Computed values

Nb2Zr3N5 (R-3m) (on the lattice of Hf2Zr3N5) was studied in r2SCAN+rVV10+SOC, where its density of states within about 0.2 eV of the Fermi level equals 0.390 states/eV per atom.

Within PBEsol, the yttrium niobium boride YNbB4 (Pmmm) is found to have a density of states within about 0.2 eV of the Fermi level of 0.130 states/eV per atom.

A sheet of TiTe2 was studied in WC, where its density of states within about 0.2 eV of the Fermi level equals 0.475 states/eV per atom.

the Ni-Pt compound NiPt (Pm-3m) was studied in PBEsol, where its density of states within about 0.2 eV of the Fermi level equals 1.674 states/eV per atom and its mean Fermi velocity equals 3.181 10⁵ m/s.

Within PBE, SrCaScReO6 (F-43m) is found to have a density of states within about 0.2 eV of the Fermi level of 0.409 states/eV per atom, a spin polarisation near the Fermi level of 31.97 % and a largest spin moment on one atom of 0.674 μB.

the niobium platinum selenide NbPtSe4 (P2/m) (at p = 1 GPa) was studied in r2SCAN+rVV10, where its density of states within about 0.2 eV of the Fermi level equals 0.565 states/eV per atom.

the titanium aluminum boride Ti3AlB (Pm-3m) was studied in rVV10, where its density of states within about 0.2 eV of the Fermi level equals 0.615 states/eV per atom.

TaReS4 (P-6m2) was studied in LDA (VWN), where its density of states within about 0.2 eV of the Fermi level equals 0.719 states/eV per atom.

Ti2VCN2 (Imm2) was studied in PBEsol, where its density of states within about 0.2 eV of the Fermi level equals 0.458 states/eV per atom.

Within PBEsol, TiSi (Cmmm) (started as Amm2) is found to have a density of states within about 0.2 eV of the Fermi level of 0.540 states/eV per atom and an energy relative to the Cmmm structure of -1.01 meV/atom.

Within SCAN, TaSbS5 (I4mm) is found to have a density of states within about 0.2 eV of the Fermi level of 0.415 states/eV per atom.

Within LDA, SnNbS2Se2 (P3m1) is found to have a density of states within about 0.2 eV of the Fermi level of 0.523 states/eV per atom.

TiSeTe (P-6m2) (using the MoSeTe cell parameters) was studied in r2SCAN, where its density of states within about 0.2 eV of the Fermi level equals 0.630 states/eV per atom.

the barium zirconium tantalum oxide Ba2ZrTaO6 (P4/mmm) was studied in LAK, where its density of states within about 0.2 eV of the Fermi level equals 0.204 states/eV per atom.

Ti2CSn MAX phase (P63/mmc) was studied in WC, where its density of states within about 0.2 eV of the Fermi level equals 0.459 states/eV per atom.

the gold tin antimonide AuSn8Sb (C222) (-2.4% isotropic strain within the (001) plane) was studied in PW91 (remark: doubtful: the k-mesh, or the interpolation on it, may be too coarse), where its density of states within about 0.2 eV of the Fermi level equals 0.490 states/eV per atom.

Within AM05, sodium nickel dioxide (NaNiO2) (P21/c) (+2% isotropic strain within the (001) plane) (remark: doubtful) is found to have a density of states within about 0.2 eV of the Fermi level of 0.237 states/eV per atom and a spin polarisation near the Fermi level of 86.35 %.

Within PBE, TiS (P4/nmm) (on the lattice of ZrS) is found to have a density of states within about 0.2 eV of the Fermi level of 1.011 states/eV per atom, a mean Fermi velocity of 3.619 10⁵ m/s, a Drude plasma energy (mean over directions) of 5.095 eV, a Drude plasma energy (in the basal plane) of 6.162 eV, a Drude plasma energy (along c) of 1.386 eV and a resistivity times mean free path, ρλ (mean over directions) of 8.696 10⁻¹⁶ Ω m².

DyCeFe2Si2 (P4mm) (+1% biaxial strain in the (001) plane, other dimensions held) was studied in PBEsol, where its density of states within about 0.2 eV of the Fermi level equals 1.778 states/eV per atom, its spin polarisation near the Fermi level equals -58.77 %, its largest spin moment on one atom equals 4.689 μB, its energy relative to the unstrained cell equals 2.755 meV/atom and its mean in-plane stress, positive in tension equals 2.716 GPa.

the titanium iridium silicide Ti3IrSi4 (Pm) was studied in PBE, where its density of states within about 0.2 eV of the Fermi level equals 0.548 states/eV per atom.

Within r2SCAN, HgPbF6 (P4/mmm) is found to have a density of states within about 0.2 eV of the Fermi level of 0.125 states/eV per atom.

the thallium gold selenide TlAuSe (P4/mmm) (at p = 15 GPa) was studied in PW91, where its density of states within about 0.2 eV of the Fermi level equals 0.400 states/eV per atom.

Within r2SCAN, AuGaSTe (Fmmm) is found to have a density of states within about 0.2 eV of the Fermi level of 0.573 states/eV per atom.

A sheet of NbSe2 (+1.2% biaxial strain in its plane) was studied in GFN1-xTB (tight binding), where its density of states within about 0.2 eV of the Fermi level equals 1.594 states/eV per atom, its energy relative to the unstrained cell equals 1.335 meV/atom and its mean in-plane stress, positive in tension equals 0.639 N/m.

Within revPBE, the Ti-W compound TiW2 (Fmmm) is found to have a density of states within about 0.2 eV of the Fermi level of 0.976 states/eV per atom and a mean Fermi velocity of 4.596 10⁵ m/s.

the hafnium titanium vanadium nitride Hf2TiVN4 (Cmmm) (+2% isotropic strain within the (001) plane) was studied in SCAN (remark: doubtful), where its density of states within about 0.2 eV of the Fermi level equals 0.295 states/eV per atom, its spin polarisation near the Fermi level equals -40.58 %, its largest spin moment on one atom equals 2.138 μB, its energy relative to the unstrained cell equals 14.95 meV/atom and its mean in-plane stress, positive in tension equals 11.04 GPa.

Within AM05, Bi3Ge (Cm) is found to have a density of states within about 0.2 eV of the Fermi level of 0.538 states/eV per atom.

Mg2MoN2Cl (P-6m2) was studied in revPBE, where its density of states within about 0.2 eV of the Fermi level equals 0.491 states/eV per atom.

Within PBEsol, the Ti-Ta-Nb-Co compound Ti2Ta2NbCo5 (P4/mmm) (+1.5% isotropic strain within the (110) plane) is found to have a density of states within about 0.2 eV of the Fermi level of 1.116 states/eV per atom and a mean in-plane stress, positive in tension of 2.359 GPa.

Sn3Ge2C (P3m1) was studied in r2SCAN, where its density of states within about 0.2 eV of the Fermi level equals 0.282 states/eV per atom.

Within PW91, W4MoN5 (Cm) (at 12 GPa) is found to have a density of states within about 0.2 eV of the Fermi level of 0.516 states/eV per atom.

Within PBEsol, the magnesium copper selenide Mg4CuSe5 (I4/mmm) (+1.5% isotropic strain within the (001) plane) is found to have a density of states within about 0.2 eV of the Fermi level of 0.328 states/eV per atom, an energy relative to the unstrained cell of 3.692 meV/atom and a mean in-plane stress, positive in tension of 1.939 GPa.